crystal; case; method; remark; result
Si(100)(2×1) with 0.5 ML OH and 0.5 ML H paired on each dimer, with OH confined to one side of the row; "O atom (in Cl2MoO2; bonded to Mo) of reacted MoO2Cl2 (inserted into a surface Si-Si bond), coverage = 0.85/nm2"; r2SCAN ΔSCF on r2SCAN+rVV10 geometries; "its lab check passed, but had no case like this; other products may be lower; less sure, as electrons probably drifted into a level that the hole pulls down"; O 1s XPS peak position on a binding-energy scale zeroed at the adsorbate-free surface's vacuum level and calibrated with one measured line 535.40 eV
surface reaction AlClF2* → AlF2* + Cl* on the Al-terminated γ-TiAl(110) surface; -; harmonic transition-state theory on r2SCAN+rVV10//rev-vdW-DF2; "the same calculation in rev-vdW-DF2 missed its lab check on barriers; the slab's lower magnetic state isn't used"; "lg(k_fwd/s⁻¹) at 200 °C 6.8; lg(k_fwd/s⁻¹) at 300 °C 7.9; lg(k_fwd/s⁻¹) at 400 °C 8.6; log10 of the reverse rate constant in s⁻¹ at 300 °C, per site at unit coverages 11.9; log10 of the reactive sticking probability at 300 °C 0.0"
gaseous V(SH)4; name: tetrakis(sulfanyl)vanadium; PBE0-D3(BJ)//ωB97X-D3(BJ); not checked against measurements; "vertical IE 8.56 eV; ionization energy (adiabatic) 8.26 eV; electron affinity at the fixed neutral geometry 2.43 eV; AEA 2.93 eV; vertical detachment energy (VDE) of the anion 3.32 eV"
gas-phase reaction VMe4 + H2O → VMe3(OH) + CH4; -; ωB97M(2)//PBE0-D3(BJ); not checked against measurements; enthalpy of reaction at 298 K -161.1 kJ/mol